Simulation summary

According to r2SCAN+U, the rubidium cobalt protactinium oxide Rb2Co2PaO6 (Cm, monoclinic) has an effective density of states for holes at T = 300 K of 2.3e+20 cm^-3, an energy separation to the next valence band of the same spin of 0.20 eV and an energy separation between the spin-up and spin-down valence-band maxima of 0.39 eV.
At the r2SCAN level, Mg4NiAg (P4/mmm) shows a V/N of 18 A^3/atom.
According to r2SCAN, intermetallic Ba3Rh4Sn4 (I-43m, cubic) has a number of electrons in occupied 5p states per Sn atom of 3.1 and an occupied Sn 5p band centre relative to E_F of -2.37 eV.
At the r2SCAN+rVV10 level, CdTl2GeTe4 (I-42m, tetragonal) shows a conduction-band effective mass of 0.24 m_e.
According to r2SCAN, intermetallic Au2In3Sn (R3m, rhombohedral) has a number of electrons in occupied 5d states per Au atom of 9.5, an occupied Au 5d band centre relative to E_F of -5.40 eV, a number of electrons in occupied 5s states per In atom of 1.3, an occupied In 5s band centre relative to E_F of -5.51 eV, a number of electrons in occupied 5p states per In atom of 2.0 and an occupied In 5p band centre relative to E_F of -3.76 eV.
At the r2SCAN level, Y2Pt9In (P4/mmm) shows an imaginary part of the interband dielectric function at 0.5 eV of 54, an imaginary part of the interband dielectric function at 0.75 eV of 45, an imaginary part of the interband dielectric function at 1 eV of 30, an imaginary part of the interband dielectric function at 1.25 eV of 23, an imaginary part of the interband dielectric function at 1.5 eV of 20 and an imaginary part of the interband dielectric function at 2 eV of 30.
According to r2SCAN, the 193Ir Mössbauer spectrum of Mg3Ir2Al (Fd-3m) has an isomer shift (IS) at the Ir site relative to Ir metal of 0.39 mm/s.
According to r2SCAN+rVV10 shifted to the HSE06 gap, Ba2IBrF2 (P4mm, tetragonal) has a direct absorption onset at α = 1 μm⁻¹ of 5.69 eV, a theoretical absorption onset relative to the band gap of 0.26 eV, a direct absorption onset at α = 10 μm⁻¹ of 6.58 eV, an α at 589 nm (direct transitions only) of 0.00 per μm and an ideal PCE at 0.5 μm absorber thickness (direct transitions only) of 0.0 %.
At the r2SCAN level, BaCu5Ga2 (Immm) shows an electronic density of states at the Fermi level N(E_F) of 0.45 per eV per atom.
According to r2SCAN+rVV10, the rubidium potassium silver arsenide Rb3KAg2As2 (Pm, monoclinic) has an Ag–As nearest-neighbor distance of 2.54 Å, a K–As nearest-neighbor distance of 3.46 Å, a Rb–As nearest-neighbor distance of 3.47 Å, a Rb–K nearest-neighbor distance of 3.50 Å and a first-neighbor distance r(Rb–Rb) of 3.52 Å.
According to r2SCAN, intermetallic YZr5 (Cm, monoclinic) has a V/N of 25 A^3/atom.
At the r2SCAN level, TbHg3 (P63/mmc) shows a ρλ product along the least favorable axis of 15.5 ×10⁻¹⁶ Ω m².
According to HSE06, HfNbTe4 (P2/m) has a largest absolute integrated magnetization in any Nb atomic sphere of 0.59 μB.
At the r2SCAN+U+rVV10 level, Mn3Sb2O4Br4 (Cmce, orthorhombic) shows a magnitude of the Mn spin magnetic moment with spin-orbit coupling of 4.03 μB.
At the r2SCAN level, intermetallic YCu2Al2 (I4/mmm, tetragonal) shows an electronic density of states at the Fermi level N(E_F) of 0.45 per eV per atom.
According to r2SCAN, intermetallic Hf3RhZn2 (P4/mmm, tetragonal) has a N(E_F) including spin-orbit coupling of 0.39 per eV per atom and an atomization energy per atom with SOC of 4.83 eV per atom.